Computed values

## PbSb2Si (P3m1)
PBEsol results
volume: 32 Å³ per atom

## Cu2Ge (P-62m)
r²SCAN+rVV10 results
remark: doubtful: it includes the strain energy of another functional's geometry
energy of formation: 0.2 eV per atom

## CrRbTe2 (C2/c)
r²SCAN results
net moment: 0.0 μB per atom

## Bi2O2Se (I4/mmm), -0.8% uniaxial strain along [100]
revPBE0 results
calculated smallest direct gap: 2.902 eV

## AlLaO8Ta2 (P2)
PBE0 results
calculated smallest direct gap: 6.122 eV
median energy of the optical transitions: 10.84 eV

## Mg5SSeTe3 (R3m)
MACE-MPA-0 (machine-learned potential) results
shear modulus (Hill average): 14.54 GPa
Young's modulus (Hill average): 39.26 GPa
elastic constant C11: 67.96 GPa
elastic constant C12: 33.75 GPa
elastic constant C13: 28.74 GPa
elastic constant C33: 73.30 GPa

## MgHg2Pb2Se5 (I-4m2)
HSE06 results
calculated band gap: 1.3 eV

## V2MoSe6 (P-6m2)
rev-vdW-DF2 results
largest spin moment on one atom: 0.814 μB

## PbCa3O4 (Pm-3m)
r²SCAN results
hole mass (harmonic mean over directions): 0.136 m_e
shear modulus (Hill average): 64.47 GPa
Young's modulus (Hill average): 162.2 GPa
elastic constant C11: 210.9 GPa
elastic constant C12: 61.95 GPa

## alpha-PbO2-type SnO2 (Pbcn), -4.5% biaxial strain in the (100) plane
HSE06 results
onset of strong absorption (10 per μm): 5.148 eV
reflectance at 589 nm: 10.10 %
refractive index at 589 nm: 1.932
extinction coefficient at 589 nm: 0.000
refractive index at 193 nm: 2.173
extinction coefficient at 193 nm: 0.326
measured: unstrained SnO2 (rutile, P42/mnm): refractive index 2.006

## α-cristobalite germanium dioxide (P41212)
r²SCAN-L results
hole mass (harmonic mean over directions): 2.691 m_e

## SSe3SnTi (Cm), +1% equibiaxial strain in (100)
r²SCAN results
density of states within about 0.2 eV of the Fermi level: 0.262 states/eV per atom

## Ba4Mg3Al (P4/mmm)
rMS-RPBEl results
volume: 41 Å³ per atom

## CaORh (P42/mmc), fixed CaRhN cell
r²SCAN results
density of states within about 0.2 eV of the Fermi level: 0.581 states/eV per atom

## SnZnO2 (P4mm)
rev-vdW-DF2 results
energy of formation: -1.3 eV per atom

## Fe2Ni9Pb (P4/mmm), fixed Fe2Ni9Ge cell
r²SCAN results
elastic constant C13: 211.2 GPa
elastic constant C33: 343.1 GPa
elastic constant C44: 138.0 GPa
largest spin moment on one atom: 3.170 μB
Poisson's ratio (Hill average): 0.315
longitudinal speed of sound in a polycrystal: 6.177 km/s